Calculated properties

With rev-vdW-DF2, we obtain for gaseous WOCl4 in the saturated vapor over solid WOCl4 (chain structure, space group I4, 1 formula unit per primitive cell) (remark: this method missed its lab check on differences between like compounds; melting and decomposition are ignored; this functional's sublimation energies depend on the pseudopotentials) a mole fraction in the saturated vapor at a total pressure of 1 Torr of 1.
With r2SCAN+rVV10, we obtain for a free-standing ZrO₂ slab (parent phase: polar orthorhombic Pca21, orientation: (011), cation layers: 8) (P_s along c, 1 × (Cl⁻ on the + face, H⁺ on the − face) adsorbed per cell of area 38 Å²) (remark: not checked against measurements) an average Bader charge per cation in cation layer 1 from the P+ surface of 2.60 e, an average Bader charge per cation in cation layer 2 from the P+ surface of 2.66 e, an average Bader charge per cation in cation layer 3 from the P+ surface of 2.68 e, an average Bader charge per cation in cation layer 4 from the P+ surface of 2.67 e, an average Bader charge per cation in cation layer 5 from the P+ surface of 2.68 e and an average Bader charge per cation in cation layer 6 from the P+ surface of 2.68 e.